Simulation summary

Experimentally, Cu2O (Pn-3m) at ambient pressure has a band gap of 2.17 eV (0 K, direct). With LDA (VWN), we obtain for cubic cuprous oxide (Cu₂O) (Pn3̄m) (pressurized to 9 GPa) a calculated smallest direct gap of 0.746 eV. Calculations on SnHfSiO6 (P2) (at 1.5 GPa) with LDA yield a calculated smallest direct gap of 3.385 eV. Calculations on tetragonal ScAlN₂ (P4/mmm) (biaxial ε∥ = +2%, (001) plane) with r2SCAN0 yield a calculated smallest direct gap of 2.955 eV. With GFN1-xTB (tight binding), we obtain for CSi5N8 (R-3m) a calculated smallest direct gap of 0.622 eV. Calculations on trigonal Al₃NP₂ (P3m1) with r2SCAN+rVV10 yield a calculated smallest direct gap of 0.556 eV. Calculations on monoclinic Ga₃AlAs₃Sb (Cm) (under uniaxial strain of -1.6% in the [001] direction) with PBEsol yield a calculated smallest direct gap of 0.412 eV. With PBEsol, we obtain for monoclinic GeSnO₄ (P2₁/c) (biaxial ε∥ = +0.8%, (001) plane) a calculated smallest direct gap of 0.386 eV. With PBEsol, we obtain for trigonal RbAu₃O₂ (P3̄m1) a calculated smallest direct gap of 1.591 eV.